Computed values

Calculations on monoclinic ZrTiPt2Se6Te2 (Cm) with r²SCAN+D3(BJ) yield a calculated band gap of 0.00 eV.
Calculations on antimony at the sulfur position (site 3 of 4) in trigonal TiSn3S8 (P-3m1) (1/24 substitution) with r²SCAN+D3(BJ) (remark: doubtful: the moment doesn't fit the electron count, so bands are partly filled on this k-mesh) yield a calculated gap between filled and empty levels of 0.000 eV.
Calculations on a neutral tantalum-on-iron antisite in tetragonal Ta5Mo4Fe (P4/mmm) (40-atom host supercell, chemical potentials taken from the elemental phases) with SevenNet-0 (machine-learned potential) yield a formation energy of 0.75 eV.
Calculations on the neutral barium vacancy (7-fold site) in triclinic Ba2AgCu (P-1) (simulation box of 32 atoms) with r²SCAN+SOC yield a density of states within about 0.4 eV of the Fermi level of 0.708 states/eV per atom.